crystal, space group, system, theory, remark, result
CH2CHCHC adsorbate on Ru(0001), -, -, rev-vdW-DF2, -, "d(C_ads–Ru_surf), shortest 2.00 Å; maximum C-C bond length within the adsorbate 1.45 Å; length of the longest C-H bond within the adsorbed species 1.10 Å"
bulk MnCl2, R-3m, etch reaction MnCl2(s) + 2 Hhfac(g) → Mn(hfac)2(g) + 2 HCl(g), rev-vdW-DF2//r2SCAN+rVV10, only r2SCAN+rVV10 has a lab check's verdict, ΔE_overall per atom removed 1.57 eV
low-cristobalite SiO2(101) (single-silanol coverage: 4.9 nm⁻²), -, "band of the O-H stretch of OH bonded to Si (one mode per cell) at the reacting site before the step O-SiH3* + H2O → O-SiH2(OH)* + H2 (earlier: SiH3(NiPr2) binds at O-H and loses NiPr2 as HNiPr2), 1.6 nm² supercell", rev-vdW-DF2, not checked against measurements, infrared intensity per cell for polarization perpendicular to the surface 44 km/mol
gas-phase dissociative electron attachment e⁻ + SiMe2(NiPr2) → SiMe(NiPr2)⁻ + CH3, -, -, ωB97M-V//ωB97X-D3(BJ), not checked against measurements, thermodynamic threshold (T = 0 K) 2.21 eV
amorphous Al2O3 sandwiched between TiN(001) electrodes with 5.2 additional O atoms/nm², -, added Al atom (bonded to 5 O at 1.84 to 2.02 Å and 1 N at 2.04 Å; 2.0 Å into the amorphous Al2O3 from the electrode's outer plane) at Al on Ti's site (2.0 Å into the amorphous Al2O3 from the electrode's outer plane) in a stack, PBEsol ΔSCF on r2SCAN geometries, "atoms' shifts narrowly missed their lab check; one small model of the interface; the stack has a lower, rebuilt form; includes a wider rearrangement of the stack; atoms move off their sites; the shift's zero is unsure by a few tenths of an eV; the frozen core made Al's shifts 12% off in test molecules", "EB(Al 2p) − ⟨EB⟩(Al 2p in defect-free amorphous Al2O3, 3–5.5 Å from the metal) -0.07 eV; Al 2p initial-state BE shift relative to the average for atoms between 3 and 5.5 Å from the metal in pristine amorphous Al2O3 0.38 eV; final-state contribution to the Al 2p core-level shift relative to the average line 3 to 5.5 Å from the metal in defect-free amorphous Al2O3 -0.45 eV"
"freestanding (11-20)-oriented α-Al2O3 (corundum structure, R-3c) film 6 cation layers thick", -, "HF adsorbed on both surfaces at 4 per 36 Å² each, indexed to lattice parameters 4.8, 4.8 and 13.0 Å", r2SCAN+rVV10, not checked against measurements, σ_surf along the 5.12 Å cell vector (tension-positive convention) -1.88 N/m; surface stress σs perpendicular to the 5.12 Å cell vector (negative if compressive) -0.49 N/m; absolute shear surface stress along the 5.12 Å lattice vector 0.23 N/m
gas-phase ion-pair formation e⁻ + GaH2(SMe) → GaH(SMe)⁺ + H⁻ + e⁻, -, -, CCSD(T)//ωB97X-D3(BJ), not checked against measurements, thermodynamic threshold (T = 0 K) 9.55 eV
gaseous NbCl4(NCO), -, name: tetrachloro(isocyanato)niobium, binary-encounter-Bethe (BEB) theory on Hartree-Fock orbitals with an ωB97M-V threshold, not checked against measurements; Hartree-Fock's electronic state may differ from DFT's, ⟨σ_ion v⟩ for Maxwellian electrons at kT_e = 2 eV 2.3e-16 m³/s; ⟨σ_ion v⟩ for Maxwellian electrons at kT_e = 3 eV 2.4e-15 m³/s; ⟨σ_ion v⟩ for Maxwellian electrons at kT_e = 5 eV 2e-14 m³/s; ⟨σ_ion v⟩ for Maxwellian electrons at kT_e = 10 eV 1.2e-13 m³/s
amorphous ternary oxide containing gallium and zinc in a mole ratio of 1 to 5, -, "Zn atom (neighbours O at 1.83, 1.91 and 1.96 Å; nearest metal Zn at 2.94 Å; 2.34 Å from the defect) at an O vacancy (charge +1; the missing O was bonded to 5 Zn; nearest metals Zn at 2.2 Å, Zn at 2.2 Å, Zn at 2.3 Å, Zn at 2.4 Å and Zn at 2.7 Å)", HSE06 on r2SCAN geometries, not checked against measurements; a learned potential made the glass; it may ionize in a larger cell; the isotropic part lacks core polarization; this form is never the stable one in HSE06, a_iso(⁶⁷Zn) 13.7 MHz; ⁶⁷Zn HFC tensor principal value of least magnitude 10.9 MHz; zinc-67 principal hyperfine parameter A of intermediate magnitude 12.6 MHz; principal ⁶⁷Zn HFCC (largest in magnitude) 17.5 MHz
the gas-phase reaction TiCp2I2 → TiCp2I + I, -, -, a collision-limit estimate on ωB97M-V//PBE0-D3(BJ), "not checked against measurements; unsure, as CCSD(T) disagrees", common logarithm of an upper bound on the high-pressure-limit rate constant in s⁻¹ at 200 °C 1.8; common logarithm of an upper bound on the high-pressure-limit rate constant in s⁻¹ at 300 °C 4.5; common logarithm of an upper bound on the high-pressure-limit rate constant in s⁻¹ at 400 °C 6.4
bixbyite In2O3, Ia-3, "Be on In's site, on the In site with 6 O neighbours at a mean 2.19 Å, net spin 1 μB at charge 0 and 0 μB at charge -1", HISS + one-dimensional multiphonon theory with HSE06 coupling, "the same atoms are lower as another defect; such values missed their lab check badly, and real capture can be far faster", "direct multiphonon electron capture cross-section at room temperature, charge state 0 1.6e-18 cm²"
GaN, -, "As substitutional on N adjacent to a F substitutional on N, charge +2, atom: F with 4 Ga at 2.14 to 2.28 Å, part of the defect", r2SCAN ΔSCF, "such values missed their lab check, which had only other elements", F 1s core-level shift with respect to F_N in the +2 charge state -0.15 eV; initial-state contribution to the F 1s core-level shift relative to substitutional F on the N site in charge state +2 -0.10 eV; final-state screening term in ΔEB(F 1s) relative to F_N(q = +2) -0.05 eV
amorphous InGaZnO4 (a-InGaZnO4), -, "O atom (bonded to 1 In, 1 Ga and 1 Zn; 3.75 Å from the defect) at interstitial H (charge -1; as a hydroxyl; nearest metals Zn at 2.4 Å, Zn at 2.5 Å, Zn at 2.6 Å, In at 2.6 Å and Ga at 2.8 Å)", LAK on r2SCAN geometries, "such values missed their lab check; a learned potential made the glass; it may ionize in a larger cell; metals trap two of the electrons, and in HSE06 such forms are almost never as stable as charge +1; the sign means little, as η is near 1", ¹⁷O NMR quadrupolar coupling parameter C_Q -4.78 MHz
amorphous HfO2 with 6.7 OH/nm², -, "bis(cyclopentadienyl)dimethylhafnium adsorbed on a full inhibitor layer of acetic acid (bound by AcOH + OH* → C2H3O2* + H2O; 6.7 per nm²), supercell area 1.19 nm², p_gas = 10 Pa", transition-state theory on ωB97M-V//r2SCAN+rVV10, not checked against measurements; one patch of a glass that a learned potential made; with estimated vibrations, "log10(equilibrium coverage) of the molecularly adsorbed species at 250 °C, as a fraction of sites and with reactions neglected -5.7"
gaseous RhCl2Br⁻, -, "quartet, anion of: bromodichlororhodium", B2GP-PLYP-D3(BJ)//ωB97X-D3(BJ), a ground state's spin is unsure, electronic energy difference E(doublet) − E(quartet) 0.01 eV
SiF3CH3 adsorbate on W(110), -, -, detailed balance with unit sticking on rev-vdW-DF2, this method missed its lab check on binding energies, common logarithm of the desorption rate coefficient k_des in s⁻¹ at 200 °C 12.7; common logarithm of the desorption rate coefficient k_des in s⁻¹ at 300 °C 13.0; common logarithm of the desorption rate coefficient k_des in s⁻¹ at 400 °C 13.3